DFT results

Q: What does ωB97X-D3(BJ) give for the transition state of the gas-phase protolysis RhClF5 + HCl → RhCl2F4 + HF (quartet path)?
A: The breaking rhodium–fluorine bond distance is 2.67 Å, the order of the breaking rhodium-fluorine bond from Mayer analysis is 0.15, the breaking hydrogen–chlorine bond distance is 2.31 Å, the order of the breaking hydrogen-chlorine bond from Mayer analysis is 0.05, the forming Rh–Cl bond length is 2.93 Å and the Mayer bond order of the forming Rh-Cl bond is 0.29.